DFT results

formula & system & functional & remark & result \\
\hline
isolated neutral Sr–Ag atom pair & lowest potential curve found, separated-atom asymptote set to zero & scalar-relativistic Hartree-Fock & not checked against measurements & interaction potential at an internuclear distance of 2.2 Å 2.414 eV; interaction potential at an internuclear distance of 2.4 Å 1.102 eV; interaction potential at an internuclear distance of 2.6 Å 0.345 eV \\
isolated neutral P–Tl atom pair & lowest potential curve found, separated-atom asymptote set to zero & scalar-relativistic PBE0 & not checked against measurements; lacks spin-orbit coupling, which matters here & interaction potential at an internuclear distance of 1.6 Å 9.512 eV; interaction potential at an internuclear distance of 1.8 Å 3.002 eV; interaction potential at an internuclear distance of 2 Å 0.271 eV; interaction potential at an internuclear distance of 2.2 Å -1.102 eV; interaction potential at an internuclear distance of 2.4 Å -1.547 eV \\
isolated neutral H–K atom pair & lowest potential curve found, separated-atom asymptote set to zero & scalar-relativistic CCSD(T) & not checked against measurements & interaction potential at an internuclear distance of 1.3 Å 2.397 eV; interaction potential at an internuclear distance of 1.4 Å 1.194 eV; interaction potential at an internuclear distance of 1.5 Å 0.271 eV; interaction potential at an internuclear distance of 1.6 Å -0.424 eV; interaction potential at an internuclear distance of 1.8 Å -1.302 eV \\
isolated neutral Sn–I atom pair & lowest potential curve found, separated-atom asymptote set to zero & scalar-relativistic CCSD(T) & not checked against measurements & interaction potential at an internuclear distance of 1.5 Å 40.11 eV; interaction potential at an internuclear distance of 1.6 Å 26.93 eV; interaction potential at an internuclear distance of 1.8 Å 11.13 eV; interaction potential at an internuclear distance of 2 Å 3.261 eV; interaction potential at an internuclear distance of 2.2 Å -0.538 eV; interaction potential at an internuclear distance of 2.4 Å -2.223 eV \\